[TASK] O vacancy with added NH near the interface of nitrided SiO2 on the polar faces of 4H-SiC, interface 1, 4H-SiC(0001) (Si face) against nitrided a-SiO2, site 0.9 Å into the SiO2 (remark: one site in one model; the passivant doesn't stay bonded at the defect; includes a wider rearrangement of the stack; the same calculation in HSE06 missed its lab check): transition level above valence band of 4H-SiC (0/-2) = 2.55 eV